Simulation summary

According to r2SCAN+rVV10, the etch step *HfF2 + *O + HF(g) + HF(g) → *HfF2-F + *O-H + HF(g) (HF splitting its H-F bond over HfF2 and O, with a second HF as the proton's relay) on fluorinated monoclinic HfO2(001), with 7.6 bridging F per nm² (1.06 nm^2 surface supercell) (remark: the surface is metastable, as it has a lower form) has a length of the newly formed Hf-F bond in the product of 1.92 Å and a length of the newly formed O-H bond in the product of 0.97 Å.